Computed values

## AgHg$_{2}$Cu$_{3}$ (P-3m1)
DFT (r2SCAN) results
average volume per atom: 15.5 Å³/atom